First-principles data

| formula | symmetry | functional | result |
|---|---|---|---|
| Nb₂Co₃Si Laves phase | - | DFT-r2SCAN | mean Bader basin volume (Nb) 13.3 Å³; mean Bader basin volume (Co) 12.1 Å³; mean Bader basin volume (Si) 12.6 Å³ |
| KCmO₂ | #166 | r2SCAN shifted to the HSE06 gap | refractive index at 589 nm (across c) 2.02; refractive index at 589 nm (along c) 1.89 |
| intermetallic Mg₄ZnIn₅ | #2 | DFT-r2SCAN | mean Bader charge (Mg) 1.43 e; mean Bader charge (Zn) -0.65 e; mean Bader charge (In) -1.02 e |
| Mg₄As₃ (magnesium arsenide) | #220 | DFT-r2SCAN | wavelength (dip in reflectance) 750 nm; reflectance (dip in reflectance) 14 % |
| BaGd₂PtO₅ (barium gadolinium platinum oxide) | #127 | DFT-r2SCAN | electrons per atom (filled shells, Pt 5d) 8.3; band centre from the valence band top (filled shells, Pt 5d) -2.56 eV; electrons per atom (filled shells, O 2p) 5.0; band centre from the valence band top (filled shells, O 2p) -3.02 eV |
| CuSbTe | #198 | DFT-r2SCAN | states at the Fermi level per eV per atom of its element (Cu 3d) 0.19; states at the Fermi level per eV per atom of its element (Sb 5s) 0.020; states at the Fermi level per eV per atom of its element (Sb 5p) 0.87; states at the Fermi level per eV per atom of its element (Te 5s) 0.038; states at the Fermi level per eV per atom of its element (Te 5p) 0.31 |
| intermetallic LiRh | #187 | DFT-r2SCAN | net moment 0.00 μB per atom |
| Sr₁₀Bi₃Sb₃ (strontium bismuth antimonide) | #189 | r2SCAN+rVV10 | net spin moment (with spin-orbit coupling) 1.91 μB per formula unit |
| NiPdPt6 | P4/mmm | DFT-r2SCAN | log moment slope with log volume 1.73; hydrostatic bulk modulus 249 GPa |
| intermetallic V₆Cr₅Ga | #71 | DFT-r2SCAN | field gradient Vzz (Ga) 1.19 ×10²¹ V/m²; field gradient's asymmetry (Ga) 0.33; quadrupole coupling size (Ga) 4.91 MHz; highest NQR line (Ga) 2.50 MHz |
| Ba₂GeSi₃O₁₀ | #4 | DFT-r2SCAN | bulk over shear modulus 1.65; longitudinal sound speed 5.00 km/s; transverse sound speed 2.89 km/s; mean sound speed 3.21 km/s; Debye temperature 384 K; minimum lattice thermal conductivity 0.97 W/(m K) |
| Zr₄Ru₇Ge₆ (zirconium ruthenium germanide) | #229 | DFT-r2SCAN | sunlight absorbed by an opaque piece 45 %; daylight through a 10 nm film 12 %; mean interband ε2 from 800 to 2500 nm 30 |
| intermetallic TaPd₃Zn₂ | #123 | DFT-r2SCAN | reflectance (450 nm) 48 %; reflectance (550 nm) 57 %; reflectance (633 nm) 61 %; reflectance (650 nm) 62 % |
| intermetallic CeNiSn₃ | #65 | DFT-r2SCAN | states at Fermi level with spin-orbit coupling 0.35 per eV per atom |
| intermetallic MoMn₅Co₆ | #71 | DFT-r2SCAN | net moment 1.94 μB per atom |
| Rh2ZnAl | Pmma | DFT-r2SCAN | quadrupole coupling size (Al) 1.70 MHz; highest NQR line (Al) 0.452 MHz |
| intermetallic Co₅Pt₄ | #139 | DFT-r2SCAN | unscreened plasma energy of free electrons 5.33 eV; plasmonic quality −ε1/ε2 at 633 nm 0.45; sunlight absorbed by an opaque piece 30 %; daylight through a 10 nm film 17 %; width of hyperbolic range 0.00 eV; mean interband ε2 from 800 to 2500 nm 59 |
| NpO₂Cl₂ | #62 | DFT-r2SCAN | electron mass (along b) 4.7 m_e |
| Na₃NbBr₇ (sodium niobium bromide) | #8 | r2SCAN+rVV10 shifted to the HSE06 gap | refractive index at 589 nm (at 32° from a) 1.83; refractive index at 589 nm (along b) 1.89; refractive index at 589 nm (at 37° from c) 1.91 |
| PdSnSe (palladium tin selenide) | #29 | DFT-r2SCAN | interband onset 0.37 eV; sunlight absorbed by an opaque piece 47 %; daylight through a 10 nm film 16 %; width of hyperbolic range 0.00 eV; mean interband ε2 from 800 to 2500 nm 17 |
| Ba₂PdAgSb₂ (barium palladium silver antimonide) | #187 | r2SCAN+rVV10 | states at Fermi level with spin-orbit coupling 0.25 per eV per atom |
| intermetallic La₆Au₂Zn | #71 | DFT-r2SCAN | resistivity times mean free path along worst axis 31.3 ×10⁻¹⁶ Ω m² |
| Tl2MnAs2S5 | Cmce | DFT-r2SCAN | electron mass (along a) 0.68 m_e; electron mass (along b) 0.95 m_e; electron mass (along c) 3.1 m_e |
| intermetallic Ca₄Mg₃Zn₂ | #12 | DFT-r2SCAN | interband ε2 (3 eV) 4.0; interband ε2 (5 eV) 2.9 |